KIn(SeO3)2 (Pnma) by r²SCAN → square root of the a-axis mean-square displacement of K at 298 K 0.122 Å, u_rms(K) along b at 298 K 0.113 Å, √⟨u_c²⟩ of K at 298 K 0.133 Å, square root of the a-axis mean-square displacement of In at 298 K 0.096 Å, u_rms(In) along b at 298 K 0.079 Å, √⟨u_c²⟩ of In at 298 K 0.091 Å
tetragonal RuIn3 (P42/mnm, tetragonal) by r²SCAN → √⟨u_c²⟩ of Ru at 298 K 0.068 Å, r.m.s. amplitude of thermal vibration of Ru transverse to the c-axis at T = 298 K 0.063 Å, √⟨u_c²⟩ of In at 298 K 0.098 Å, r.m.s. amplitude of thermal vibration of In transverse to the c-axis at T = 298 K 0.092 Å
orthorhombic RbIn(SeO3)2 (Pnma, orthorhombic) by r²SCAN → square root of the a-axis mean-square displacement of Rb at 298 K 0.129 Å, u_rms(Rb) along b at 298 K 0.145 Å, √⟨u_c²⟩ of Rb at 298 K 0.149 Å, square root of the a-axis mean-square displacement of In at 298 K 0.090 Å, u_rms(In) along b at 298 K 0.079 Å, √⟨u_c²⟩ of In at 298 K 0.104 Å
TlBa3US6 (R-3c) by r2SCAN+rVV10 → √⟨u_c²⟩ of S at 298 K 0.110 Å, r.m.s. amplitude of thermal vibration of S transverse to the c-axis at T = 298 K 0.112 Å
tetragonal Ba2MnZn2As2O2 (I4/mmm, tetragonal) by r²SCAN → √⟨u_c²⟩ of As at 298 K 0.098 Å, r.m.s. amplitude of thermal vibration of As transverse to the c-axis at T = 298 K 0.086 Å, √⟨u_c²⟩ of O at 298 K 0.117 Å, r.m.s. amplitude of thermal vibration of O transverse to the c-axis at T = 298 K 0.091 Å
Cu2Cr3HfSe8 (R-3m) by r²SCAN → √⟨u_c²⟩ of Cu at 298 K 0.100 Å, r.m.s. amplitude of thermal vibration of Cu transverse to the c-axis at T = 298 K 0.106 Å, √⟨u_c²⟩ of Cr at 298 K 0.088 Å, r.m.s. amplitude of thermal vibration of Cr transverse to the c-axis at T = 298 K 0.085 Å, √⟨u_c²⟩ of Hf at 298 K 0.107 Å, r.m.s. amplitude of thermal vibration of Hf transverse to the c-axis at T = 298 K 0.102 Å
trigonal CaPbMnCl6 (P-31c, trigonal) by r2SCAN+U+rVV10 → √⟨u_c²⟩ of Cl at 298 K 0.180 Å, r.m.s. amplitude of thermal vibration of Cl transverse to the c-axis at T = 298 K 0.160 Å
rhombohedral LaRh3 (R-3m, rhombohedral) by r²SCAN → √⟨u_c²⟩ of La at 298 K 0.092 Å, r.m.s. amplitude of thermal vibration of La transverse to the c-axis at T = 298 K 0.099 Å, √⟨u_c²⟩ of Rh at 298 K 0.091 Å, r.m.s. amplitude of thermal vibration of Rh transverse to the c-axis at T = 298 K 0.100 Å
ScHBrCl (P63mc) by r2SCAN+rVV10 → √⟨u_c²⟩ of Cl at 298 K 0.105 Å, r.m.s. amplitude of thermal vibration of Cl transverse to the c-axis at T = 298 K 0.100 Å
monoclinic Na2VOF4 (C2/c, monoclinic) by r2SCAN+U → square root of the a-axis mean-square displacement of O at 298 K 0.115 Å, u_rms(O) along b at 298 K 0.175 Å, √⟨u_c²⟩ of O at 298 K 0.149 Å, square root of the a-axis mean-square displacement of F at 298 K 0.128 Å, u_rms(F) along b at 298 K 0.131 Å, √⟨u_c²⟩ of F at 298 K 0.113 Å
orthorhombic Ag2PdO2 (Immm, orthorhombic) by r²SCAN → square root of the a-axis mean-square displacement of O at 298 K 0.111 Å, u_rms(O) along b at 298 K 0.126 Å, √⟨u_c²⟩ of O at 298 K 0.128 Å
rhombohedral Ag2TeCl6 (R-3, rhombohedral) by r2SCAN+rVV10 → √⟨u_c²⟩ of Ag at 298 K 0.348 Å, r.m.s. amplitude of thermal vibration of Ag transverse to the c-axis at T = 298 K 0.196 Å, √⟨u_c²⟩ of Te at 298 K 0.155 Å, r.m.s. amplitude of thermal vibration of Te transverse to the c-axis at T = 298 K 0.165 Å, √⟨u_c²⟩ of Cl at 298 K 0.180 Å, r.m.s. amplitude of thermal vibration of Cl transverse to the c-axis at T = 298 K 0.203 Å
tetragonal Ag2MgGeS4 (I-4, tetragonal) by r²SCAN → √⟨u_c²⟩ of S at 298 K 0.131 Å, r.m.s. amplitude of thermal vibration of S transverse to the c-axis at T = 298 K 0.120 Å
orthorhombic KNaMnO2 (Cccm, orthorhombic) by r2SCAN+U → square root of the a-axis mean-square displacement of Mn at 298 K 0.088 Å, u_rms(Mn) along b at 298 K 0.096 Å, √⟨u_c²⟩ of Mn at 298 K 0.087 Å, square root of the a-axis mean-square displacement of O at 298 K 0.110 Å, u_rms(O) along b at 298 K 0.109 Å, √⟨u_c²⟩ of O at 298 K 0.109 Å
MgCoSnO4 (Imma) by r2SCAN+U → square root of the a-axis mean-square displacement of Sn at 298 K 0.066 Å, u_rms(Sn) along b at 298 K 0.053 Å, √⟨u_c²⟩ of Sn at 298 K 0.060 Å, square root of the a-axis mean-square displacement of O at 298 K 0.076 Å, u_rms(O) along b at 298 K 0.071 Å, √⟨u_c²⟩ of O at 298 K 0.074 Å
LuCuO3 (Pnma) by r²SCAN → square root of the a-axis mean-square displacement of Lu at 298 K 0.065 Å, u_rms(Lu) along b at 298 K 0.064 Å, √⟨u_c²⟩ of Lu at 298 K 0.069 Å, square root of the a-axis mean-square displacement of Cu at 298 K 0.075 Å, u_rms(Cu) along b at 298 K 0.059 Å, √⟨u_c²⟩ of Cu at 298 K 0.062 Å
CoSb2O6 (P42/mnm) by r2SCAN+U → √⟨u_c²⟩ of Co at 298 K 0.054 Å, r.m.s. amplitude of thermal vibration of Co transverse to the c-axis at T = 298 K 0.068 Å, √⟨u_c²⟩ of Sb at 298 K 0.046 Å, r.m.s. amplitude of thermal vibration of Sb transverse to the c-axis at T = 298 K 0.053 Å, √⟨u_c²⟩ of O at 298 K 0.063 Å, r.m.s. amplitude of thermal vibration of O transverse to the c-axis at T = 298 K 0.078 Å
orthorhombic Ca2BiCrO6 (Cmc21, orthorhombic) by r2SCAN+U → square root of the a-axis mean-square displacement of Ca at 298 K 0.093 Å, u_rms(Ca) along b at 298 K 0.108 Å, √⟨u_c²⟩ of Ca at 298 K 0.088 Å, square root of the a-axis mean-square displacement of Bi at 298 K 0.091 Å, u_rms(Bi) along b at 298 K 0.078 Å, √⟨u_c²⟩ of Bi at 298 K 0.075 Å
rhombohedral MnPSe3 (R-3, rhombohedral) by r2SCAN+rVV10 → √⟨u_c²⟩ of Mn at 298 K 0.156 Å, r.m.s. amplitude of thermal vibration of Mn transverse to the c-axis at T = 298 K 0.117 Å, √⟨u_c²⟩ of P at 298 K 0.120 Å, r.m.s. amplitude of thermal vibration of P transverse to the c-axis at T = 298 K 0.090 Å, √⟨u_c²⟩ of Se at 298 K 0.131 Å, r.m.s. amplitude of thermal vibration of Se transverse to the c-axis at T = 298 K 0.104 Å
monoclinic AgCrHfS4 (Cm, monoclinic) by r²SCAN → square root of the a-axis mean-square displacement of Hf at 298 K 0.107 Å, u_rms(Hf) along b at 298 K 0.080 Å, √⟨u_c²⟩ of Hf at 298 K 0.098 Å, square root of the a-axis mean-square displacement of S at 298 K 0.098 Å, u_rms(S) along b at 298 K 0.086 Å, √⟨u_c²⟩ of S at 298 K 0.090 Å
Eu(SCN)2 (C2/c) by r²SCAN → square root of the a-axis mean-square displacement of N at 298 K 0.152 Å, u_rms(N) along b at 298 K 0.124 Å, √⟨u_c²⟩ of N at 298 K 0.132 Å, square root of the a-axis mean-square displacement of S at 298 K 0.128 Å, u_rms(S) along b at 298 K 0.132 Å, √⟨u_c²⟩ of S at 298 K 0.196 Å
monoclinic UB4O8 (C2/c, monoclinic) by r2SCAN+U → square root of the a-axis mean-square displacement of O at 298 K 0.065 Å, u_rms(O) along b at 298 K 0.065 Å, √⟨u_c²⟩ of O at 298 K 0.065 Å
rhombohedral K4HgSb2 (R-3m, rhombohedral) by r2SCAN+rVV10 → √⟨u_c²⟩ of K at 298 K 0.214 Å, r.m.s. amplitude of thermal vibration of K transverse to the c-axis at T = 298 K 0.182 Å, √⟨u_c²⟩ of Hg at 298 K 0.152 Å, r.m.s. amplitude of thermal vibration of Hg transverse to the c-axis at T = 298 K 0.178 Å, √⟨u_c²⟩ of Sb at 298 K 0.152 Å, r.m.s. amplitude of thermal vibration of Sb transverse to the c-axis at T = 298 K 0.173 Å
orthorhombic YOS (Cmce, orthorhombic) by r²SCAN → square root of the a-axis mean-square displacement of Y at 298 K 0.073 Å, u_rms(Y) along b at 298 K 0.068 Å, √⟨u_c²⟩ of Y at 298 K 0.068 Å, square root of the a-axis mean-square displacement of O at 298 K 0.087 Å, u_rms(O) along b at 298 K 0.072 Å, √⟨u_c²⟩ of O at 298 K 0.073 Å